DFT results

DD-RSH-CAM predicts that Sr₃MoO₆ (No. 12) (in the unit cell of Ba₃MoO₆) has a theoretical band gap of 4.65 eV. r²SCAN+D4 predicts that AlSbSiSe (No. 156) has a mean electron effective mass of 0.43 m_e. GGA-PBEsol predicts that NbMo₄ (No. 166) has a bulk modulus of 261 GPa. r²SCAN predicts that GaInAsSb (No. 25) has a density of 5.516 g/cm³, a mean distance to the nearest neighbour of 2.591 Å, a lattice constant a of 4.299 Å, a lattice constant b of 4.338 Å, a lattice constant c of 6.154 Å and a mean distance from the In site to its 4 nearest neighbours of 2.721 Å. GGA-PBEsol predicts that BeCdSeTe (No. 25) (+1.5% equibiaxial strain in (100)) (remark: without LO-TO splitting) has a highest zone-center phonon frequency of 456 cm-1. HSE06+D3 gives NiO₂ (No. 186) a theoretical smallest direct gap of 2.822 eV. LDA+U predicts that EuSb₂O₄I (No. 123) has a theoretical band gap of 0.63 eV. DFT-LDA gives BiSeBr (No. 186) (+0.75% equibiaxial strain in (0001)) a volume of 29.8 Å³/atom. GGA-PBEsol predicts that MnZrF₆ (No. 148) has an elastic constant C44 of 36.79 GPa, a largest spin moment on one atom of 4.362 μB, a Poisson's ratio (Hill average) of 0.171, a longitudinal speed of sound in a polycrystal of 4.224 km/s, a transverse speed of sound in a polycrystal of 2.662 km/s and an elastic Debye temperature of 337.6 K. HISS gives Cu2CdSnTe4 (I-42m) a volume of 30.1 Å³/atom. HSE gives CrAgSe₄ (No. 10) a formation energy of -0.31 eV/atom. DFT-LDA predicts that InTlSe₂ (No. 160) has a density of states within about 0.2 eV of the Fermi level of 0.225 states/eV per atom and a mean Fermi velocity of 6.721 10⁵ m/s. GGA-PBEsol gives Cs₄Zn₄As₃P (No. 44) (remark: doubtful) a mean electron effective mass of 0.34 m_e. GGA-PBEsol predicts that ZrIrCuAl (F-43m) has an elastic constant C44 of 45.20 GPa, a Poisson's ratio (Hill average) of 0.411, a longitudinal speed of sound in a polycrystal of 4.723 km/s, a transverse speed of sound in a polycrystal of 1.840 km/s and an elastic Debye temperature of 250.1 K. rev-vdW-DF2 predicts that Sr₄NiAu (No. 123) has a theoretical band gap of 0.00 eV. r²SCAN predicts that Hg4SeTe3 (I-42m) (on the lattice of Cd4SeTe3) has a mean distance to the nearest neighbour of 2.743 Å and a mean distance from the Hg site to its 4 nearest neighbours of 2.794 Å. HSE gives Hf₂ZrNi₄Sb₄ (No. 121) a formation energy of -0.76 eV/atom. GGA-PBEsol predicts that BaLaZn₂Si₂ (No. 164) has a formation energy of -0.53 eV/atom. r²SCAN gives Ba₂CaO₃ (No. 15) (+2.4% [001]/[010] shear strain) (remark: without LO-TO splitting) a highest zone-center phonon frequency of 565 cm-1. BLYP gives YPt5 (F-43m) (on the lattice of YAu5) a density of states within about 0.2 eV of the Fermi level of 1.169 states/eV per atom. SevenNet-0 (machine-learned potential) predicts that InSbO₃ (No. 160) has an elastic constant C44 of 11.64 GPa, a Poisson's ratio (Hill average) of 0.373, a longitudinal speed of sound in a polycrystal of 3.965 km/s, a transverse speed of sound in a polycrystal of 1.782 km/s and an elastic Debye temperature of 235.1 K. r²SCAN+D3(BJ) gives Mg₅STe₄ (No. 119) (remark: without LO-TO splitting) a highest zone-center phonon frequency of 320 cm-1. optB86b-vdW gives TiAl₅ (No. 12) a theoretical band gap of 0.00 eV. HSE gives Mn₂CoSn (No. 216) (-1% equibiaxial strain in (111)) a density of states within about 0.2 eV of the Fermi level of 0.253 states/eV per atom, an energy relative to the unstrained cell of 2.127 meV/atom and a mean in-plane stress, positive in tension of -2.496 GPa.